r2SCAN-D4/SMD//B3LYP-D4 run on W–O scission by 2 HF(aq) in the WO2(OH)-OWO2OH cluster representing WO3, 3 extra explicit H2O, [preassociated etchant] = 1 M, via initial coordination of the entering group to the metal (remark: this method missed its lab check; includes the metal's uptake of water; the metal may hold too few waters; forms with a further bridge, which can be much lower, were left out) finished: ΔG(separated reactants → reactant complex) at 25 °C = -3.2 kJ mol⁻¹, ΔG(INT1) at 25 °C relative to separated reactants (scissile bond intact, incoming non-water ligand coordinated to the metal) = -50.7 kJ mol⁻¹, G_rel of the 2nd TS (3 H transfers, T = 25 °C, zero at isolated reactants) = -8.1 kJ mol⁻¹, Gibbs free energy of the second intermediate (bond intact, new non-water ligand on the metal) relative to the separated reactants at 25 °C = -18.7 kJ mol⁻¹, Gibbs energy ΔG of the post-reactive complex relative to the reactants at infinite separation (25 °C) = -13.9 kJ mol⁻¹
rev-vdW-DF2 run on scission of surface-bound CNH2 into surface-bound NH2 and a carbon adatom on the Al/Ir termination of IrAl(110) (remark: the surface itself rearranges) finished: C-N separation at the saddle point for the dissociating bond = 2.35 Å, TS imaginary mode frequency with a frozen slab (absolute value) = 106 cm-1, net Bader charge of the adsorbate at the transition state = -1.17 e, ZPE correction to the forward barrier = -0.10 eV